Simulation summary

With r2SCAN+SOC, we obtain for C10H16O5 (space group No. 2) a magnitude of the valence-band spin splitting of 0.00 meV, a spin-splitting parameter α of the valence band of 0.00 eV Å, a conduction-band spin splitting Δ_c of 0.00 meV and a spin-splitting parameter α of the conduction band of 0.00 eV Å.
Calculations on Y2Pd3AlSi4 (space group No. 115) with r2SCAN meta-GGA yield an absorption cross section per unit volume of a small sphere in water from 400 to 700 nm of 15 μm²/μm³ and an absorption cross section per unit volume of a small sphere in water from 700 to 1350 nm of 7.2 μm²/μm³.
With r2SCAN+rVV10, we obtain for C14H32MgN10O16 (space group No. 2) a V_zz at the Mg nucleus of -0.43 ×10²¹ V/m², an EFG asymmetry (Mg) of 0.87, a size of the Mg NMR quadrupolar coupling C_Q of 2.09 MHz and a highest-frequency Mg NQR line of 0.565 MHz.
Calculations on Sr3FeTiO7 (space group No. 107) with r2SCAN+U yield an unscreened plasma frequency of 1.83 eV, a root-mean-square Fermi velocity of 5.38 ×10⁵ m/s, a ρ·λ of 80.5 ×10⁻¹⁶ Ω m², a minimum plasma frequency of 0.33 eV, a maximum plasma frequency of 2.23 eV and a ρλ product along the best axis of 54.4 ×10⁻¹⁶ Ω m².
Calculations on Fe4Ir (space group No. 87) with r2SCAN meta-GGA yield a relative change in magnetic moment per unit volumetric strain, (dM/M)/(dV/V) of 0.54 and a bulk modulus (K) of 203 GPa.
With r2SCAN+U, we obtain for LaNiIrO6 (space group P312) (remark: elastically unstable) an elastic constant C11 of 206 GPa, an elastic constant C12 of 135 GPa, an elastic constant C13 of 101 GPa, an elastic constant C33 of 177 GPa, an elastic constant C44 of 48.0 GPa and an elastic constant C15 of -31.0 GPa.
Calculations on Zn4MnSe5 (space group No. 160) with r2SCAN meta-GGA yield a d_NN(Zn–Se) of 2.45 Å and a d_NN(Mn–Se) of 2.50 Å.
Calculations on YRhPdZn (space group No. 216) with r2SCAN meta-GGA yield a real part of the dielectric constant at a wavelength of 633 nm of -6.2 and an ε″(633 nm) of 17.